{"compound": "Ca3Ta2O8", "space_group": "Cmce", "method": "r2SCAN", "phonon cut-off frequency ν_max [cm-1]": 874, "frequency of the highest longitudinal optical (LO) mode at the Γ point [cm-1]": 871, "average phonon frequency ⟨ω⟩ [cm-1]": 348, "Debye temperature Θ_D based on the mean phonon frequency ⟨ω⟩ [K]": 667, "widest gap in the phonon density of states [cm-1]": 202, "zero-point vibrational energy [meV per atom]": 64.7}
{"compound": "CaIrSn2", "space_group": "Cmcm", "method": "r2SCAN", "phonon cut-off frequency ν_max [cm-1]": 212, "average phonon frequency ⟨ω⟩ [cm-1]": 132, "Debye temperature Θ_D based on the mean phonon frequency ⟨ω⟩ [K]": 253, "widest gap in the phonon density of states [cm-1]": 0, "zero-point vibrational energy [meV per atom]": 24.5, "specific heat at constant volume at 298 K [J g⁻¹ K⁻¹]": 0.205}
{"compound": "Ca2NiMnO6", "space_group": "P312", "method": "r2SCAN+U", "phonon cut-off frequency ν_max [cm-1]": 694, "average phonon frequency ⟨ω⟩ [cm-1]": 386, "Debye temperature Θ_D based on the mean phonon frequency ⟨ω⟩ [K]": 741, "widest gap in the phonon density of states [cm-1]": 0, "zero-point vibrational energy [meV per atom]": 71.9, "specific heat at constant volume at 298 K [J g⁻¹ K⁻¹]": 0.636}
{"compound": "Sr2CaSe3", "space_group": "P-3m1", "method": "r2SCAN+rVV10", "phonon cut-off frequency ν_max [cm-1]": 250, "frequency of the highest longitudinal optical (LO) mode at the Γ point [cm-1]": 250, "average phonon frequency ⟨ω⟩ [cm-1]": 131, "Debye temperature Θ_D based on the mean phonon frequency ⟨ω⟩ [K]": 251, "widest gap in the phonon density of states [cm-1]": 0, "zero-point vibrational energy [meV per atom]": 24.3}
{"compound": "Ba2Ni2ClF7", "space_group": "P21/m", "method": "r2SCAN+U", "phonon cut-off frequency ν_max [cm-1]": 523, "frequency of the highest longitudinal optical (LO) mode at the Γ point [cm-1]": 522, "average phonon frequency ⟨ω⟩ [cm-1]": 225, "Debye temperature Θ_D based on the mean phonon frequency ⟨ω⟩ [K]": 432, "widest gap in the phonon density of states [cm-1]": 0, "zero-point vibrational energy [meV per atom]": 41.9}
{"compound": "Ba2Zr3S8", "space_group": "C2/m", "method": "r2SCAN+rVV10", "phonon cut-off frequency ν_max [cm-1]": 374, "frequency of the highest longitudinal optical (LO) mode at the Γ point [cm-1]": 374, "average phonon frequency ⟨ω⟩ [cm-1]": 189, "Debye temperature Θ_D based on the mean phonon frequency ⟨ω⟩ [K]": 363, "widest gap in the phonon density of states [cm-1]": 0, "zero-point vibrational energy [meV per atom]": 35.2}
{"compound": "AcBrClF", "space_group": "R3m", "method": "r2SCAN+rVV10", "phonon cut-off frequency ν_max [cm-1]": 360, "frequency of the highest longitudinal optical (LO) mode at the Γ point [cm-1]": 360, "average phonon frequency ⟨ω⟩ [cm-1]": 156, "Debye temperature Θ_D based on the mean phonon frequency ⟨ω⟩ [K]": 299, "widest gap in the phonon density of states [cm-1]": 71, "zero-point vibrational energy [meV per atom]": 28.9}
{"compound": "barium chlorate", "space_group": "Fdd2", "method": "r2SCAN", "phonon cut-off frequency ν_max [cm-1]": 1079, "frequency of the highest longitudinal optical (LO) mode at the Γ point [cm-1]": 1079, "average phonon frequency ⟨ω⟩ [cm-1]": 393, "Debye temperature Θ_D based on the mean phonon frequency ⟨ω⟩ [K]": 754, "widest gap in the phonon density of states [cm-1]": 281, "zero-point vibrational energy [meV per atom]": 73.1}
{"compound": "Rh2Al5", "space_group": "P63/mmc", "method": "r2SCAN", "phonon cut-off frequency ν_max [cm-1]": 454, "average phonon frequency ⟨ω⟩ [cm-1]": 240, "Debye temperature Θ_D based on the mean phonon frequency ⟨ω⟩ [K]": 460, "widest gap in the phonon density of states [cm-1]": 21, "zero-point vibrational energy [meV per atom]": 44.6, "specific heat at constant volume at 298 K [J g⁻¹ K⁻¹]": 0.453}
{"compound": "GST124", "space_group": "Pbam", "method": "r2SCAN+rVV10", "remark": "may be too low, without LO-TO splitting", "phonon cut-off frequency ν_max [cm-1]": 185}
{"compound": "SrMg2Bi2", "space_group": "P-3m1", "method": "r2SCAN+rVV10", "phonon cut-off frequency ν_max [cm-1]": 266, "frequency of the highest longitudinal optical (LO) mode at the Γ point [cm-1]": 247, "average phonon frequency ⟨ω⟩ [cm-1]": 131, "Debye temperature Θ_D based on the mean phonon frequency ⟨ω⟩ [K]": 251, "widest gap in the phonon density of states [cm-1]": 44, "zero-point vibrational energy [meV per atom]": 24.3}
{"compound": "GeSiS4", "space_group": "I-4", "method": "r2SCAN", "phonon cut-off frequency ν_max [cm-1]": 562, "frequency of the highest longitudinal optical (LO) mode at the Γ point [cm-1]": 562, "average phonon frequency ⟨ω⟩ [cm-1]": 271, "Debye temperature Θ_D based on the mean phonon frequency ⟨ω⟩ [K]": 519, "widest gap in the phonon density of states [cm-1]": 50, "zero-point vibrational energy [meV per atom]": 50.3}
{"compound": "chlorothionite (K2Cu(SO4)Cl2)", "method": "r2SCAN", "phonon cut-off frequency ν_max [cm-1]": 1236, "frequency of the highest longitudinal optical (LO) mode at the Γ point [cm-1]": 1225, "average phonon frequency ⟨ω⟩ [cm-1]": 335, "Debye temperature Θ_D based on the mean phonon frequency ⟨ω⟩ [K]": 643, "widest gap in the phonon density of states [cm-1]": 298, "zero-point vibrational energy [meV per atom]": 62.3}
{"compound": "Ca3Mo2O7", "space_group": "Cc", "method": "r2SCAN+U", "phonon cut-off frequency ν_max [cm-1]": 743, "frequency of the highest longitudinal optical (LO) mode at the Γ point [cm-1]": 742, "average phonon frequency ⟨ω⟩ [cm-1]": 332, "Debye temperature Θ_D based on the mean phonon frequency ⟨ω⟩ [K]": 637, "widest gap in the phonon density of states [cm-1]": 31, "zero-point vibrational energy [meV per atom]": 61.8}
{"compound": "Cu2MnHfS4", "space_group": "I-42m", "method": "r2SCAN", "phonon cut-off frequency ν_max [cm-1]": 375, "average phonon frequency ⟨ω⟩ [cm-1]": 193, "Debye temperature Θ_D based on the mean phonon frequency ⟨ω⟩ [K]": 371, "widest gap in the phonon density of states [cm-1]": 82, "zero-point vibrational energy [meV per atom]": 36.0, "specific heat at constant volume at 298 K [J g⁻¹ K⁻¹]": 0.372}
{"compound": "Ag2CuPO4", "space_group": "P1", "method": "r2SCAN", "phonon cut-off frequency ν_max [cm-1]": 1095, "frequency of the highest longitudinal optical (LO) mode at the Γ point [cm-1]": 1095, "average phonon frequency ⟨ω⟩ [cm-1]": 354, "Debye temperature Θ_D based on the mean phonon frequency ⟨ω⟩ [K]": 680, "widest gap in the phonon density of states [cm-1]": 292, "zero-point vibrational energy [meV per atom]": 65.9}